Computed values

[r2SCAN meta-GGA] (10-10) La₆NiGa₂ surface (#189), La-terminated, with Ga beneath: surface energy γ = 0.86 J/m^2
[r2SCAN meta-GGA] (010) La₃Ni₂Ge₄ surface (#12), La₃Ni₂Ge₄-terminated, with La₃Ni₂Ge₄ beneath: surface energy γ = 1.29 J/m^2
[r2SCAN meta-GGA] (10-11) alpha-rhombohedral B surface, B-terminated, with B and 2 B beneath: surface energy γ = 2.49 J/m^2
[r2SCAN meta-GGA] (101) NaGdO₂ surface (#141), Na-terminated, with O beneath: surface energy γ = 0.81 J/m^2